Computed values

Crystal & Case & Functional & Remark & Oxygen-17 quadrupolar coupling C_Q [MHz] & Asymmetry parameter η of the electric field gradient tensor \\
\hline
a-InGaZnO$_{4}$ (cooling rate 3 K/ps) & O atom (bonded to 3 Ga; 3.94 Å from the defect) at interstitial H (charge +1; as a hydroxyl; nearest metals Ga at 2.3 Å, Zn at 2.4 Å, Zn at 2.5 Å, Ga at 2.6 Å and Zn at 3.2 Å) & DFT-r2SCAN & such values missed their lab check; a learned potential made the glass & 5.13 & 0.24 \\